Computed values

* Cd$_6$Se$_5$S (P31m, no. 157): HSE06 (remark: doubtful: it includes the strain energy of another functional's geometry) excess enthalpy over a mechanical mixture of P63mc CdS and P63mc CdSe 1.945 meV atom⁻¹